Computed values

adlayer of OH on Al-terminated D023-ZrAl3(110), A = 1.47 nm² by RPBE//rev-vdW-DF2 (remark: not checked against measurements; the surface itself rearranges; at best metastable in rev-vdW-DF2; may be far too high, as forms that rebuild the surface were set aside) -> E_f per adsorbate at 19.0 nm⁻² (average, referenced to H2O(g) and H2(g)) -0.75 eV
adlayer of NH2 on Al/Cu-terminated θ-CuAl2(101), A = 1.41 nm² by optB88-vdW//rev-vdW-DF2 (remark: not checked against measurements; at best metastable in rev-vdW-DF2; may be far too high, as forms that rebuild the surface were set aside) -> E_f per adsorbate at 11.4 nm⁻² (average, referenced to NH3(g) and H2(g)) -0.64 eV, E_f per adsorbate at 12.8 nm⁻² (average, referenced to NH3(g) and H2(g)) -0.48 eV
adlayer of hfac on Al/Cu-terminated η2-CuAl(001) (axes b < c < a), 1.48 nm² cell, hfac: hexafluoroacetylacetonate by optB88-vdW//rev-vdW-DF2 (remark: not checked against measurements; at best metastable in rev-vdW-DF2; a forced packing, past saturation) -> ⟨ΔE_f⟩ per adsorbate at 3.4 nm⁻² vs. H2O(g), CH4(g), HF(g), H2(g) 7.31 eV
atomic hydrogen overlayer on the rhodium (100) surface, A = 1.16 nm² by rev-vdW-DF2 -> average formation energy per adsorbate at a coverage of 0.9 nm⁻², relative to gas-phase H2 -0.52 eV, average formation energy per adsorbate at a coverage of 2.6 nm⁻², relative to gas-phase H2 -0.52 eV, average formation energy per adsorbate at a coverage of 5.2 nm⁻², relative to gas-phase H2 -0.52 eV, average formation energy per adsorbate at a coverage of 7.7 nm⁻², relative to gas-phase H2 -0.51 eV, average formation energy per adsorbate at a coverage of 10.3 nm⁻², relative to gas-phase H2 -0.50 eV, average formation energy per adsorbate at a coverage of 13.8 nm⁻², relative to gas-phase H2 -0.50 eV
Ni2Al3(10-11) (Al termination) with an adlayer of N,N'-dimethylacetamidinate, 1.93 nm² cell, Me-amd: N,N'-dimethylacetamidinate by r2SCAN+rVV10//rev-vdW-DF2 (remark: not checked against measurements; a forced packing, past saturation) -> integral formation energy per adsorbate at 4.1 nm⁻² coverage, vs. CH4(g), NH3(g) and H2(g) 3.39 eV